First-principles data

We ran r²SCAN+rVV10 on atomic F adsorbed on hydroxylated α-Al2O3(0001), with 5.1 terminal OH and 5.1 bridging OH per nm² (coverage 0.73 per nm²) (remark: not checked against measurements; the gap nearly closes, so it's sensitive to the cell and method; a bond of the surface opens) and found that its adsorption energy (negative if bound) is -2.68 eV and its adsorption energy (against half a free F2 molecule) is -1.82 eV. When Mo((CH3)3CN)2Cl2 adsorbed on Mo(110) precovered with 6.8 N per nm² (1.75 nm² cell) is calculated with r²SCAN+rVV10//rev-vdW-DF2 (remark: the same calculation in rev-vdW-DF2 missed its lab check on clean surfaces; the surface itself rearranges; the layer rearranges into a higher form than its reference, and a lower one may exist; it may split as it lands), the adsorption energy (negative if bound) is -3.85 eV. When SnCl4-adsorbed α-cristobalite SiO2 (101) surface, 4.9 single silanol groups/nm² (molecular adsorption, coverage 0.61 nm⁻²) is calculated with rev-vdW-DF2//r²SCAN+rVV10 (remark: the same calculation in r2SCAN+rVV10 missed its lab check), the adsorption energy (negative if bound) is -0.51 eV. We ran HSE06-D3//r²SCAN+rVV10 on 1,2,4-triazole adsorbed on Si(100)-(2×1), with one H on each dimer atom (coverage 0.85 per nm², intact) (remark: not checked against measurements) and found that its adsorption energy (negative if bound) is -0.30 eV. We ran rev-vdW-DF2//r²SCAN+rVV10 on Hf(NMe2)4 adsorbed on fluorinated monoclinic HfO2(-111), with 18.3 F per nm² (coverage 0.76 per nm², intact) (remark: not checked against measurements; the surface is metastable, as it has a lower form; a bond of the surface opens) and found that its adsorption energy (negative if bound) is -2.03 eV. We ran RPA@PBEsol//r²SCAN+rVV10 on TiCl4 adsorbed on bare Ru(0001) (coverage 0.99 per nm², intact) (remark: not checked against measurements) and found that its adsorption energy (negative if bound) is -3.14 eV. When SiH4 adsorbed on bare β-Si3N4(0001) (coverage 0.67 per nm², intact) is calculated with rev-vdW-DF2//r²SCAN+rVV10 (remark: not checked against measurements; the surface is metastable, as it has a lower form; at best metastable, as a reacted form is lower in r2SCAN+rVV10), the adsorption energy (negative if bound) is -0.90 eV. When InCp adsorbed on bare bixbyite In2O3(111) (coverage 0.56 per nm², intact) is calculated with rev-vdW-DF2//r²SCAN+rVV10 (remark: not checked against measurements; partly dissociated, with a bond stretched by over 18%; electrons probably enter the slab's conduction band, so it's sensitive to the cell and method; a lower structure may have been missed), the adsorption energy (negative if bound) is -1.36 eV. We ran vdW-DF2 on tetrakis(dimethylamido)hafnium adsorbed on bare Ir(111) (molecular adsorption, coverage 0.98 nm⁻²) (remark: the same calculation in r2SCAN+rVV10 missed its lab check) and found that its adsorption energy (negative if bound) is -2.18 eV. When CHF3 adsorbed on germanium (100)-(2×1) terminated with one H per dimer atom (molecular adsorption, coverage 0.78 nm⁻²) is calculated with r²SCAN+rVV10 (remark: not checked against measurements), the adsorption energy (negative if bound) is -0.22 eV.